Calculated properties

1. HfIr in Cmcm: Meep, on r2SCAN dense L/S contrast of the mask 93.1 %, reticle-induced offset in best focus between two pitches 6.5 nm
2. Ba1 Ru2 Si2 in No. 70: Meep, on r2SCAN dense L/S contrast of the mask 97.8 %, reticle-induced offset in best focus between two pitches 5.9 nm